{"compound": "trigonal ThBe₂C₂", "space_group": "P3̄m1, No. 164", "method": "HSE06+D3", "formation energy from the elements [eV/atom]": -0.13}
{"compound": "hexagonal BaSrSi₄", "space_group": "P6/mmm, No. 191", "method": "r²SCAN, from the optical spectrum", "Drude plasma frequency [eV]": 5.26}
{"compound": "tetragonal RbLiF₂", "space_group": "I4̄2d, No. 122", "method": "r²SCAN, of the electrons alone, at long wavelengths", "refractive index (RI)": 1.430, "double refraction": 0.004}
{"compound": "orthorhombic LiV₂H₆", "space_group": "Immm, No. 71", "system": "element: H", "method": "a learned potential, harmonic, on a structure that the potential relaxed and DFT didn't", "lowest Γ-point optical phonon frequency from a machine-learned potential (negative if imaginary) [cm-1]": 206, "ω_max(Γ) (MLIP, no LO-TO splitting) [cm-1]": 1480, "lowest vibrational wavenumber among modes that double the unit cell (machine-learned force field, negative when imaginary) [cm-1]": 138, "largest imaginary phonon frequency from a machine-learning potential (given as negative, 0 if none) [cm-1]": 0, "phonon ω_max (MLIP) [cm-1]": 1484, "average vibrational frequency calculated with a machine-learned force field [cm-1]": 900}
{"compound": "orthorhombic SrCaTi₂O₆", "space_group": "Ama2, No. 40", "method": "r²SCAN+rVV10", "total magnetic moment per atom [Bohr magnetons per atom]": 0.00}
{"compound": "tetragonal Ba₂RhH₄", "space_group": "I4/mmm, No. 139", "method": "r²SCAN+rVV10", "D_calc [g/cm3]": 5.62, "E_coh [eV/atom]": 3.29, "density of states at the Fermi level [per eV per atom]": 0.171}
{"compound": "tetragonal SrCa₃Zr₄O₁₂", "space_group": "P4₂mc, No. 105", "method": "PBEsol, of the electrons alone, at long wavelengths", "refractive index (RI)": 2.160, "double refraction": 0.015}
{"compound": "rock-salt AgBr", "space_group": "Fm-3m", "method": "r²SCAN+rVV10", "remark": "or more", "splitting between the lowest and next conduction bands at the conduction band minimum [eV]": 5.00, "minimum energy separation to the next conduction band for states near the CBM [eV]": 5.00}
{"compound": "rhombohedral CdSnF₆", "space_group": "R3̄, No. 148", "method": "DFT-r2SCAN", "ω_max(Γ) without LO-TO splitting [cm-1]": 603, "position of the strongest Raman peak between 120 and 400 cm⁻¹ [cm-1]": 193, "differential Raman cross-section per unit volume of the most intense peak between 120 and 400 cm⁻¹ [10⁻⁹ per cm and steradian]": 23.8, "differential Raman cross-section per unit volume summed over all non-LO lines between 120 and 400 cm⁻¹ [10⁻⁹ per cm and steradian]": 44.0, "peak area of the strongest Raman mode in the 120–400 cm⁻¹ region normalized to the area of the entire spectrum [%]": 24}
{"compound": "cubic Ag₂Os₃O₉", "space_group": "Im3̄, No. 204", "method": "DFT-r2SCAN", "formation energy from the elements [eV/atom]": -0.83}
{"compound": "orthorhombic MgMnB₄", "space_group": "Cmmm, No. 65", "method": "DFT-PBE", "atomic volume [Å^3/atom]": 8.7}
{"compound": "trigonal Zn₅Sb₂Br₄", "space_group": "P321, No. 150", "method": "r²SCAN+rVV10", "atomic volume [Å^3/atom]": 34.9}
{"compound": "orthorhombic AgCa₂LaS₄", "space_group": "Cmmm, No. 65", "method": "DFT-r2SCAN", "formation energy from the elements [eV/atom]": -1.98}
{"compound": "orthorhombic LaBi₃S₆", "space_group": "Pmc2₁, No. 26", "method": "DFT-HSE06", "calculated minimum direct energy gap [eV]": 2.15, "calculated energy gap including spin-orbit interaction [eV]": 1.58}
{"compound": "hexagonal Mo₃SiP₂", "space_group": "P6̄2m, No. 189", "system": "wavelength: 633, thickness: 10", "method": "DFT-r2SCAN", "lowest of the three principal plasma energies [eV]": 3.97, "R(633 nm) [%]": 42, "localized surface plasmon resonance quality factor −ε1/ε2 at 633 nm": 0.00, "CIELAB lightness": 72, "CIELAB a*": 1, "b* (yellowness/blueness)": -2}
{"compound": "triclinic Hg₃Sb₂F₁₂", "space_group": "P1̄, No. 2", "method": "r²SCAN+D4", "formation energy from the elements [eV/atom]": -2.09}
{"compound": "orthorhombic YNbCo₂Ge₂Si₂", "space_group": "Immm, No. 71", "method": "DFT-r2SCAN", "atomic volume [Å^3/atom]": 15.4}
{"compound": "ZnBe3Te4", "space_group": "I-42m", "method": "DFT-r2SCAN", "D_calc [g/cm3]": 5.21, "energy relative to competing phases [meV per atom]": 10, "E_coh [eV/atom]": 3.22}
{"compound": "orthorhombic TlAlF₄", "space_group": "Cmcm, No. 63", "method": "DFT-HSE06", "formation energy from the elements [eV/atom]": -3.11}
{"compound": "orthorhombic NbNi₂Ir", "space_group": "Pmmn, No. 59", "method": "DFT-PBEsol", "atomic volume [Å^3/atom]": 12.9}
{"compound": "tetragonal CsBa₂Al₂H₁₁", "space_group": "I4/mmm, No. 139", "method": "DFT-r2SCAN", "atomic volume [Å^3/atom]": 15.1}
{"compound": "rhombohedral NH₃OF₄", "space_group": "R3, No. 146", "method": "r²SCAN+D4", "D_calc [g/cm3]": 1.54, "energy relative to competing phases [meV per atom]": 2}
{"compound": "hexagonal B₄N₃F₃", "space_group": "P6̄2m, No. 189", "method": "r²SCAN+rVV10", "atomic volume [Å^3/atom]": 9.6}
{"compound": "orthorhombic InSiHS", "space_group": "Pmn2₁, No. 31", "method": "DD-RSH-CAM with spin-orbit coupling", "calculated band gap [eV]": 1.93}